* Ca2ZnSi (P2_1/m, no. 11): r2SCAN meta-GGA bulk modulus 45 GPa
* garnet-type Mn3Al2Ge3O12: r²SCAN+U bulk modulus 158 GPa
* Th2Si3 (Imm2, no. 44): r2SCAN meta-GGA bulk modulus 98 GPa
* Ti2SiC (P6_3/mmc, no. 194): r2SCAN meta-GGA bulk modulus 175 GPa
* Zn2SnS4 (I-42m, no. 121): r²SCAN+rVV10 bulk modulus 45 GPa
* Ta3BeB3 (Imm2): r2SCAN meta-GGA bulk modulus 281 GPa
* Y4CoSn8 (Pmm2): r2SCAN meta-GGA bulk modulus 66 GPa
* Al2AsP (I-42d, no. 122): r²SCAN+rVV10 bulk modulus 85 GPa
* Ca3Al2Ge2 (Immm, no. 71): r2SCAN meta-GGA bulk modulus 51 GPa
* V5Cr4Ru (R-3m): r2SCAN meta-GGA bulk modulus 151 GPa
* double perovskite Eu2HoTaO6: r2SCAN meta-GGA bulk modulus 156 GPa
* Mo2C (P-31m): r2SCAN meta-GGA bulk modulus 311 GPa; vs lab value: Mo2C (phase not stated): bulk modulus 307 GPa